Task: estimate the RPBE + transition-state theory with a kT/h prefactor result for a Si dangling bond (backed by three O) near the interface of SiO2 on Si(001) (3.1 Å into the amorphous SiO2 from interface 1, total charge 0, reaction: Si• + H2O → Si-OH + H) (remark: one path at one site in one model; the bonds that change differ from those named; the released atom ends up bonded, not free; not checked against measurements).
Answer: log10 of the ZPE-corrected reverse rate constant in s⁻¹ at 125 °C -4.2 and log10 of the ZPE-corrected reverse rate constant in s⁻¹ at 400 °C 3.0